Simulation summary

When a free-standing ZrO2 slab (parent phase: tetragonal P42/nmc, orientation: (101), cation layers: 6) (indices referred to a 3.6 × 3.6 × 5.2 Å cell, clean surfaces, 1 Ca substituting for Zr and 1 O vacancy per 45 Å² surface cell, dopants in the second cation layer from the surface) is calculated with r2SCAN+rVV10 (remark: not checked against measurements), the solution energy (taking up rock-salt CaO and giving off monoclinic ZrO2) is -0.599 eV per Ca and the change on doping in the vacuum-level step (face near the dopants minus far face) is -0.86 eV.